Simulation summary

MP2 (PySCF) predicts that the CF(OH) insertion step at the H₃Si–PH₂ bond has a binding energy of the complex of 24.34 kJ/mol, an insertion barrier of 54.44 kJ/mol and a reaction energy of -157.15 kJ/mol.
r2SCAN (our DFT code, on a learned potential's structure) gives a Σ5(210) boundary in molybdenum with C occupying interstice 3 and S replacing the tightly packed host atom a specific resistance of 1.356 fΩ m².
r2SCAN (VASP, relaxed, spin orbit: False) gives Sb replacing Ge in layer 1 at an amorphous Ti₀.₅₀(Si,Ge)0.50 contact to Si₀.₅Ge₀.₅ (sample 19, site 4, nearest neighbours: 2 Ti, 2 Ge, 1 Si) a segregation energy from the bulk of -1.11 eV, a shift of the electron barrier of -0.185 eV and a volume added by the dopant of 6.97 Å³.
PET-MAD (a learned potential) predicts that B hopping along Si³⁺-O-C(for Si³⁺) at a Si(110)/SiO2 interface, model E (across 21: Si-O-Si 139°) with charge +1 has a formation energy relative to the atom in crystalline Si and a host with the same charge of 1.86 eV and an energy change in the hop of -2.08 eV.